First-principles data

compound & method & remark & d(Mo–O) at the transition state for the bond being cleaved [Å] & net Bader charge of the adsorbate at the transition state [e] & zero-point vibrational energy correction to the forward reaction barrier [eV] \\
\hline
reaction MoO(PhMe)* → Mo(PhMe)* + O* on Mo(110) & rev-vdW-DF2 & the saddle has no imaginary mode on a rigid slab & 3.23 & -1.82 & -0.01 \\